## Co8Fe5RuNi2 (Fmm2)
HSE06 results
net magnetic moment μ: 2.07 μB per atom

## MgCd7Ga (Fmm2)
PBEsol results
bulk elastic modulus: 57 GPa

## Ge1 Si7 Ta1 Ti7 (Pm, monoclinic), neutral Si vacancy (VSi) (site 1 of 7), 32-atom cell
HSE06 results
N(E) within ~0.4 eV of EF: 0.454 states/eV per atom

## zinc oxide (R3m, rhombohedral), O-site N (NO) (site 3 of 4), 6.25% N
r2SCAN+D3(BJ)-ATM results
calculated widest gap in the density of states around EF: 0.991 eV
calculated energy gap between occupied and unoccupied states: 0.000 eV
observed: undoped ZnO (hexagonal, P63mc): band gap 3.3 eV

## Cd4 S1 Se7 Zn4 (Pm, monoclinic), Cd-site Tl (TlCd) (site 4 of 4), 1 in 8
r²SCAN results
unit-cell edge length a: 6.779 angstrom
unit-cell edge length b: 4.123 angstrom
unit-cell edge length c: 14.65 angstrom
⟨dNN⟩ (dopant site, 4-fold coordination): 2.816 angstrom
atomic volume change ΔΩ/Ω0: 1.500 %

## alpha-lithium magnesium nitride(110) surface (F-43m, cubic), 8.8 Å film
LDA results
E_surf: 1.60 J/m²

## Al2 Ga6 N1 P7 (Cm, monoclinic), neutral Al self-interstitial (Al_i), 48-atom cell
PBEsol results
remark: doubtful
total magnetization of the cell: 0.433 μ_B
largest local magnetic moment (spin contribution): 0.031 μ_B

## La2AgZn4Ge3 (C222), In substituting for Ge (4-fold site), 1 in 9
optB88-vdW results
N(E) within ~0.4 eV of EF: 0.329 states/eV per atom

## Ni4Au3In3 (P2/m)
HSE06 results
atomic volume: 16.7 Å³/atom

## Ag3 Au1 Pd4 V4 (C2, monoclinic)
WC results
remark: doubtful: it includes the strain energy of another functional's geometry
formation enthalpy: -0.02 eV per atom

## MgCdZnS3 (P63mc)
PBEsol results
atomic volume: 22.1 Å³/atom

## Al4 C2 S1 Se1 (I-4, tetragonal), Se-site Sb (SbSe), 1 in 8
LDA results
remark: doubtful: it includes the strain energy of another functional's geometry
substitutional energy: 3.64 eV

## Cu1 Ir1, thin (110)-oriented layer, about 8 Å thick ({110} on the underlying tetragonal axes), with Ru for the outermost Cu
PBEsol results
E_vac − EF: 5.52 eV

## Al1 La2 Si1(010) surface (Pmc21, orthorhombic), 12.1 Å film
LDA results
E_vac − EF: 3.37 eV

## As2 Cr1 Cu1 Sr1(100) surface (I-4m2, tetragonal), 8.0 Å film
PBEsol results
net magnetic moment μ: 0.60 μB per atom

## Al7 As3 P4 (C2, monoclinic), P-site Sn (SnP) (site 2 of 2), 1 in 8
PBEsol+D3 results
remark: doubtful: it includes the strain energy of another functional's geometry
substitutional energy: 2.74 eV